First-principles data

clean W(110) vs. a-Si₃N₄, σ(NH₂) = 4.3 nm⁻², σ(NH) = 4.3 nm⁻², initial uptake of dichlorobis(cyclopentadienyl)hafnium after the inhibitor aniline (100 Pa; a layer with a one-molecule gap in each cell wherever it stays), precursor at 10 Pa | transition-state theory on rev-vdW-DF2//r2SCAN+rVV10 (no better than guessing on published processes) (remark: this method missed its lab check on sticking probabilities; first steps on ideal surfaces, not a film's selectivity; one patch of a glass that a learned potential made; the limits are for a further step that takes 1 s or no time; the reference surface relaxed to a lower form; the slab has a lower form; this approach missed its lab check on selectivity; uptake on W(110) may be too high) | lower limit of log10 of the uptake rate on W(110) over that on Si3N4 (250 °C): 5.0 | lower limit of log10 of the uptake rate on W(110) over that on Si3N4 (350 °C): 2.1 | upper limit of log10 of the uptake rate on W(110) over that on Si3N4 (250 °C): 7.3 | upper limit of log10 of the uptake rate on W(110) over that on Si3N4 (350 °C): 7.0